Computed values

At the r²SCAN level, SrMg3Ir in P4/nmm shows an imaginary part of the interband dielectric function at 0.5 eV of 8.1, an imaginary part of the interband dielectric function at 0.75 eV of 8.8, an imaginary part of the interband dielectric function at 1 eV of 7.7, an imaginary part of the interband dielectric function at 1.25 eV of 5.6, an imaginary part of the interband dielectric function at 1.5 eV of 5.1 and an imaginary part of the interband dielectric function at 2 eV of 13. At the r²SCAN level, Y2Au3Zn2 in Cmcm shows an imaginary part of the interband dielectric function at 0.5 eV of 100, an imaginary part of the interband dielectric function at 0.75 eV of 65, an imaginary part of the interband dielectric function at 1 eV of 50, an imaginary part of the interband dielectric function at 1.25 eV of 39, an imaginary part of the interband dielectric function at 1.5 eV of 25 and an imaginary part of the interband dielectric function at 2 eV of 12. According to r²SCAN, CaAg4Sn12 in Im-3 has an imaginary part of the interband dielectric function at 0.5 eV of 125, an imaginary part of the interband dielectric function at 0.75 eV of 102, an imaginary part of the interband dielectric function at 1 eV of 69, an imaginary part of the interband dielectric function at 1.25 eV of 61, an imaginary part of the interband dielectric function at 1.5 eV of 45 and an imaginary part of the interband dielectric function at 2 eV of 23. At the r²SCAN level, Cu15AuAl4 in P4/mmm shows an imaginary part of the interband dielectric function at 0.5 eV of 73, an imaginary part of the interband dielectric function at 0.75 eV of 25, an imaginary part of the interband dielectric function at 1 eV of 14, an imaginary part of the interband dielectric function at 1.25 eV of 14, an imaginary part of the interband dielectric function at 1.5 eV of 7.2 and an imaginary part of the interband dielectric function at 2 eV of 3.7. According to r2SCAN+rVV10, NbSeS in P-6m2 has an imaginary part of the interband dielectric function at 0.5 eV of 0.58, an imaginary part of the interband dielectric function at 0.75 eV of 1.6, an imaginary part of the interband dielectric function at 1 eV of 6.3, an imaginary part of the interband dielectric function at 1.25 eV of 6.0, an imaginary part of the interband dielectric function at 1.5 eV of 4.7 and an imaginary part of the interband dielectric function at 2 eV of 5.1. At the r²SCAN level, Y5CuPb3 in P63/mcm shows an imaginary part of the interband dielectric function at 0.5 eV of 37, an imaginary part of the interband dielectric function at 0.75 eV of 24, an imaginary part of the interband dielectric function at 1 eV of 24, an imaginary part of the interband dielectric function at 1.25 eV of 19, an imaginary part of the interband dielectric function at 1.5 eV of 19 and an imaginary part of the interband dielectric function at 2 eV of 16. At the r²SCAN level, Ca2AuZn3Ge4 in P-4m2 shows an imaginary part of the interband dielectric function at 0.5 eV of 76, an imaginary part of the interband dielectric function at 0.75 eV of 37, an imaginary part of the interband dielectric function at 1 eV of 24, an imaginary part of the interband dielectric function at 1.25 eV of 18, an imaginary part of the interband dielectric function at 1.5 eV of 15 and an imaginary part of the interband dielectric function at 2 eV of 19. At the r²SCAN level, Hf2ZrC3 in P-3m1 shows an imaginary part of the interband dielectric function at 3 eV of 10 and an imaginary part of the interband dielectric function at 5 eV of 9.3. At the r²SCAN level, CrMn2B6 in Immm shows an imaginary part of the interband dielectric function at 0.5 eV of 26, an imaginary part of the interband dielectric function at 0.75 eV of 14, an imaginary part of the interband dielectric function at 1 eV of 12, an imaginary part of the interband dielectric function at 1.25 eV of 16, an imaginary part of the interband dielectric function at 1.5 eV of 18 and an imaginary part of the interband dielectric function at 2 eV of 21. At the r²SCAN level, ScHf2AuN in P4/mmm shows an imaginary part of the interband dielectric function at 3 eV of 15 and an imaginary part of the interband dielectric function at 5 eV of 7.4. According to r²SCAN, Hf2Ni3Zn2 in R-3m has an imaginary part of the interband dielectric function at 3 eV of 11 and an imaginary part of the interband dielectric function at 5 eV of 12. At the r²SCAN level, BaIn4 in C2/m shows an imaginary part of the interband dielectric function at 0.5 eV of 75, an imaginary part of the interband dielectric function at 0.75 eV of 50, an imaginary part of the interband dielectric function at 1 eV of 36, an imaginary part of the interband dielectric function at 1.25 eV of 34, an imaginary part of the interband dielectric function at 1.5 eV of 31 and an imaginary part of the interband dielectric function at 2 eV of 25. At the r²SCAN level, AgPd2Te2 in C2/m shows an imaginary part of the interband dielectric function at 3 eV of 7.1 and an imaginary part of the interband dielectric function at 5 eV of 7.2. According to r²SCAN, ordered SrZn2Ge1.5Si0.5 in P-4m2 has an imaginary part of the interband dielectric function at 3 eV of 21 and an imaginary part of the interband dielectric function at 5 eV of 7.2. At the r²SCAN level, Zr3NiIr2Zn2In in Amm2 shows an imaginary part of the interband dielectric function at 0.5 eV of 118, an imaginary part of the interband dielectric function at 0.75 eV of 58, an imaginary part of the interband dielectric function at 1 eV of 29, an imaginary part of the interband dielectric function at 1.25 eV of 18, an imaginary part of the interband dielectric function at 1.5 eV of 21 and an imaginary part of the interband dielectric function at 2 eV of 24. At the r²SCAN level, Pd6Zn5In in Cmmm shows an imaginary part of the interband dielectric function at 3 eV of 8.7 and an imaginary part of the interband dielectric function at 5 eV of 7.8. At the r²SCAN level, Nb12GaSn3 in Pmmm shows an imaginary part of the interband dielectric function at 3 eV of 22 and an imaginary part of the interband dielectric function at 5 eV of 9.6. According to r²SCAN, Ca3Au9In2 in Immm has an imaginary part of the interband dielectric function at 0.5 eV of 90, an imaginary part of the interband dielectric function at 0.75 eV of 59, an imaginary part of the interband dielectric function at 1 eV of 49, an imaginary part of the interband dielectric function at 1.25 eV of 36, an imaginary part of the interband dielectric function at 1.5 eV of 25 and an imaginary part of the interband dielectric function at 2 eV of 12. According to r²SCAN, SrPt2Al in R-3m has an imaginary part of the interband dielectric function at 3 eV of 8.2 and an imaginary part of the interband dielectric function at 5 eV of 5.1. At the r²SCAN level, Sc6MnSb2 in P-62m shows an imaginary part of the interband dielectric function at 0.5 eV of 24, an imaginary part of the interband dielectric function at 0.75 eV of 25, an imaginary part of the interband dielectric function at 1 eV of 33, an imaginary part of the interband dielectric function at 1.25 eV of 32, an imaginary part of the interband dielectric function at 1.5 eV of 20 and an imaginary part of the interband dielectric function at 2 eV of 14. According to r²SCAN, CaRh2B2N in I4/mmm has an imaginary part of the interband dielectric function at 0.5 eV of 5.7, an imaginary part of the interband dielectric function at 0.75 eV of 10, an imaginary part of the interband dielectric function at 1 eV of 14, an imaginary part of the interband dielectric function at 1.25 eV of 14, an imaginary part of the interband dielectric function at 1.5 eV of 18 and an imaginary part of the interband dielectric function at 2 eV of 16. According to r²SCAN, ScNiCu4 in F-43m has an imaginary part of the interband dielectric function at 3 eV of 16 and an imaginary part of the interband dielectric function at 5 eV of 5.5. According to r²SCAN, Cu4Zn8In in I4/mmm has an imaginary part of the interband dielectric function at 0.5 eV of 109, an imaginary part of the interband dielectric function at 0.75 eV of 111, an imaginary part of the interband dielectric function at 1 eV of 102, an imaginary part of the interband dielectric function at 1.25 eV of 65, an imaginary part of the interband dielectric function at 1.5 eV of 44 and an imaginary part of the interband dielectric function at 2 eV of 22. At the r²SCAN level, YNiB4 in Cmmm shows an imaginary part of the interband dielectric function at 3 eV of 11 and an imaginary part of the interband dielectric function at 5 eV of 8.1.